Calculated properties

At the PET-OMat-S (machine-learned potential) level, tetragonal molybdenum iridium silicide Mo2IrSi3 (space group P4/mmm, no. 123) (+1% (110) biaxial strain) shows a volume of 14 Å³ per atom. According to GGA-PBEsol, monoclinic lead mercury tin selenide Pb2HgSn3Se6 (space group C2/m, no. 12) (-2% [010] uniaxial strain) has a lowest optical phonon at the zone centre (negative if imaginary) of 26.16 cm⁻¹. At the r²SCAN level, cubic zirconium oxide Zr4O (space group Pm-3m, no. 221) shows a resistivity at 300 K of 20 μΩ cm. At the PET-OMat-S (machine-learned potential) level, cubic niobium rhodium bismuth antimonide Nb4Rh4BiSb3 (space group P-43m, no. 215) shows a shear modulus (Hill average) of 30.70 GPa, a Young's modulus (Hill average) of 85.57 GPa, a highest zone-centre vibration of the computed cell of 213.0 cm⁻¹, an energy of mixing from NbRhSb and NbRhBi in the F-43m structure of -0.362 meV/atom, a Poisson's ratio (Hill average) of 0.394 and a longitudinal speed of sound in a polycrystal of 4.363 km/s. According to BEEF-vdW, monoclinic lutetium tantalum oxide LuTaO4 (space group P2/c, no. 13) has a lowest optical phonon at the zone centre (negative if imaginary) of 81.43 cm⁻¹. According to r²SCAN, CdO (space group Cmc21) has a shear modulus (Hill average) of 15.58 GPa, a Young's modulus (Hill average) of 44.46 GPa, a highest zone-centre vibration of the computed cell of 476.2 cm⁻¹, a Poisson's ratio (Hill average) of 0.427, a longitudinal speed of sound in a polycrystal of 4.347 km/s and a transverse speed of sound in a polycrystal of 1.551 km/s. At the GGA-PBEsol level, monoclinic palladium arsenide PdAs2 (space group C2/c, no. 15) shows a lowest optical phonon at the zone centre (negative if imaginary) of 69.37 cm⁻¹, a mean lattice thermal conductivity at 300 K of 13.82 W/(m K) and a mean lattice thermal conductivity at 300 K with a single isotope of each element of 14.03 W/(m K). According to r²SCAN, Fr2Tl2I3Br (space group Pm) has a highest zone-centre vibration of the computed cell of 72.12 cm⁻¹ and an energy of mixing from FrTlBr2 and FrTlI2 in the R-3m structure of 4.991 meV/atom. At the r²SCAN level, tetragonal palladium sulfide PdS (space group P42/mmc, no. 131) shows a shear modulus (Hill average) of 21.49 GPa, a Young's modulus (Hill average) of 60.56 GPa, an elastic constant C11 of 159.3 GPa, an elastic constant C12 of 48.03 GPa, an elastic constant C13 of 102.6 GPa and an elastic constant C33 of 246.8 GPa. At the WC level, Sr2Cd2SiGe (space group P4mm) shows an energy of formation of -0.4 eV per atom. At the GGA-PBEsol level, Nb3RuN4 (space group P-3m1) shows an elastic constant C33 of 751.8 GPa, an elastic constant C44 of 201.1 GPa, a Poisson's ratio (Hill average) of 0.287, a longitudinal speed of sound in a polycrystal of 7.983 km/s, a transverse speed of sound in a polycrystal of 4.362 km/s and an elastic Debye temperature of 663.7 K. At the rev-vdW-DF2 level, orthorhombic chromium silicide CrSi2 (space group Fddd, no. 70) (+3% (001) biaxial strain) shows a lowest optical phonon at the zone centre (negative if imaginary) of 161.4 cm⁻¹. At the GGA-PBEsol level, Sc4HfZrN4 (space group C2/m) shows a volume of 14 Å³ per atom. According to GGA-PBEsol, tetragonal scandium silicide Sc3Si2 (space group P4/mbm, no. 127) has a density of states within about 0.2 eV of the Fermi level of 1.074 states/eV per atom. According to HSEsol, TiSnS3Se (space group Pm) has a calculated band gap of 0.0 eV. According to HSEsol, monoclinic zirconium telluride ZrTe2 (space group P21/m, no. 11) has a volume of 28 Å³ per atom. At the GGA-PBEsol level, Au2Ag3 (space group Immm) shows a density of states within about 0.2 eV of the Fermi level of 0.255 states/eV per atom, a shear modulus (Hill average) of 36.18 GPa, a Young's modulus (Hill average) of 99.98 GPa, a Poisson's ratio (Hill average) of 0.382, a longitudinal speed of sound in a polycrystal of 3.646 km/s and a transverse speed of sound in a polycrystal of 1.595 km/s. At the r²SCAN level, 2H-SiC (space group P63mc) (+0.8% uniaxial strain along [1-100]) shows a lattice constant a of 3.092 Å, a lattice constant c of 5.044 Å, a density of 3.204 g/cm³, a mean distance to the nearest neighbour of 1.885 Å, a shortest distance from C to its first shell of neighbours of 1.885 Å and a longest distance from C to its first shell of neighbours of 1.897 Å. In the lab, unstrained SiC (2H wurtzite, P63mc) shows a density of 3.2 g/cm³ (single crystal, X-ray density, X-ray diffraction). In the lab, unstrained SiC (α, hexagonal, P63mc) shows a = 3.082, c = 5.039 Å. According to DFT-LDA, trigonal indium selenide In2Se (space group P-3m1, no. 164) has a volume of 25 Å³ per atom. According to PET-OMAD-S+D3(BJ) (machine-learned potential), tetragonal magnesium mercury zinc selenide MgHgZn2Se4 (space group P-4m2, no. 115) has a bulk modulus of 59 GPa. At the BEEF-vdW level, tetragonal hafnium titanium gallium boride HfTi2GaB (space group P4/mmm, no. 123) shows an elastic constant C33 of 320.8 GPa, an elastic constant C44 of 68.66 GPa, a Poisson's ratio (Hill average) of 0.209, a longitudinal speed of sound in a polycrystal of 5.929 km/s, a transverse speed of sound in a polycrystal of 3.597 km/s and an elastic Debye temperature of 464.9 K. According to r²SCAN, monoclinic C3SSe2Y6 (space group C2/m, no. 12) (biaxially strained by +1.5% in the (001) plane, cell otherwise fixed) has a lowest optical phonon at the zone centre (negative if imaginary) of 113.0 cm⁻¹. According to GGA-PBEsol, orthorhombic Al4AsP2Sb (space group Pmm2, no. 25) has an energy of formation of -0.4 eV per atom. According to GGA-PBEsol, monoclinic Ag2Ba2S5SeY2 (space group Cm, no. 8) (remark: without LO-TO splitting) has a top optical phonon of 283 cm⁻¹. According to HSE, AgCu2SbTe4 (space group I-42m) (remark: doubtful) has a calculated band gap of 0.3 eV. According to PET-OMat-S (machine-learned potential), Ti3Cu3SiGe2 (space group P-62m) has an energy of formation of -0.5 eV per atom. According to GGA-PBEsol, tetragonal Br4Cs2I2Ti (space group I4/mmm, no. 139) has an energy of formation of -1.6 eV per atom. At the r²SCAN level, ZrTiCo2Si2 (space group Imma) shows a density of states within about 0.4 eV of the Fermi level of 0.639 states/eV per atom, a highest zone-centre vibration of the computed cell of 436.0 cm⁻¹ and an energy of mixing from ZrCoSi and TiCoSi in the P4/nmm structure of 24.63 meV/atom. According to MACE-MPA-0 (machine-learned potential), tetragonal CGe4Si5 (space group I-4m2, no. 119) (pressure: 3 GPa) (remark: without LO-TO splitting) has a top optical phonon of 508 cm⁻¹. According to r²SCAN, orthorhombic strontium copper telluride SrCu2Te2 (space group Fmmm, no. 69) has a highest zone-centre vibration of the computed cell of 149.1 cm⁻¹. According to HSE12s+SOC, SrPt3Cu2 (space group P6/mmm) has a volume of 18 Å³ per atom. According to GGA-PBEsol, HgCdZn2Te4 (space group P-4m2) has a hole mass (harmonic mean over directions) of 0.097 m_e, a shear modulus (Hill average) of 18.13 GPa, a Young's modulus (Hill average) of 48.03 GPa, an elastic constant C11 of 74.24 GPa and an elastic constant C12 of 24.60 GPa.